Crystal	System	Theory	Remark	Result
gas-phase oxidative-addition pathway from RhCl(CO)₂ + H₂S to RhH(SH)Cl(CO)₂	-	transition-state theory with Eckart tunneling on ωB97M-V//ωB97X-D3(BJ)	this method missed its lab check on rates; overstated, as the saddle lies below the reactants; may be far slower at low pressure	log10 of the high-pressure-limit rate constant (cm³ molecule⁻¹ s⁻¹) at 100 °C -10.7; log10 of the high-pressure-limit rate constant (cm³ molecule⁻¹ s⁻¹) at 200 °C -11.3; log10 of the high-pressure-limit rate constant (cm³ molecule⁻¹ s⁻¹) at 300 °C -11.7; log10 of the high-pressure-limit rate constant (cm³ molecule⁻¹ s⁻¹) at 400 °C -12.0
amorphous 2:1:3 indium-gallium-zinc oxide	O atom (bonded to 1 In, 1 Ga and 1 Zn at 1.85 to 2.05 Å), melt-quench model no. 5, without defects	r2SCAN with semicore states	such values missed their lab check; a learned potential made the glass	¹⁷O NMR quadrupolar coupling parameter C_Q 4.87 MHz
NH₂/NH-terminated β-Si₃N₄(0001) (6.0 and 6.0 nm⁻², respectively)	etch step (*N)2(*NH)SiF + HF(g) + iPrOH(g) → (*N)2SiF2···*NH2 + CH3(CH(CH3)(OH))(g) (HF adding across the Si-N back bond (to *NH), with iPrOH as the proton's relay), cell area 1.50 nm²	ωB97M-V//r2SCAN+rVV10 with a CCSD(T) cluster correction	r2SCAN+rVV10 missed its lab check on barriers	activation energy from the adsorbed state 1.50 eV; E_TS relative to the separated reactants 0.24 eV; transition-state energy relative to the adsorbed products 0.67 eV; overall activation barrier including product desorption (maximum energy increase from any state to a subsequent one) 1.54 eV
clean amorphous InGaZnO₄ surface	reaction WF6 → WF5* + F* (dissociative adsorption), simulation cell of area 1.16 nm²	r2SCAN+rVV10	this method missed its lab check on barriers; a lower path may exist; one patch of a glass that a learned potential made; other bonds change too	activation energy measured from the first image of the path 0.21 eV; energy of the transition state with respect to the infinitely separated reactants -2.25 eV; E_a,rev 0.34 eV